Simulation summary

[PBEsol] V2WTi2 in R-3m: bulk modulus = 183 GPa
[PBEsol] Ga3AlPBiAs2 in Pm: bulk modulus = 64 GPa
[MACE-MPA-0 (machine-learned potential)] TaVCr4Ga2 in I4/mmm: bulk modulus = 175 GPa
[PET-OMat-S+D3(BJ) (machine-learned potential)] Li3Ba2SrP3 in R32: bulk modulus = 42 GPa
[PBEsol] Ta2V2Si4SbP3 in I4mm: bulk modulus = 170 GPa
[PBEsol] lanthanum tantalate in P2/c: bulk modulus = 148 GPa
[PET-OMat-S (machine-learned potential)] Y4As3Sb in Cmmm: bulk modulus = 70 GPa
[PBEsol] NaCaSeCl in R3m: bulk modulus = 28 GPa
[PBEsol] Sc2ZrRu3Si3 in Amm2: bulk modulus = 182 GPa
[PBEsol] Mg4SnZnO6 in C2/m: bulk modulus = 135 GPa
[PET-OMat-S (machine-learned potential)] LaCu2Ga2 in I4/mmm: bulk modulus = 81 GPa
[MACE-MPA-0 (machine-learned potential)] half-Heusler NaCdAs: bulk modulus = 43 GPa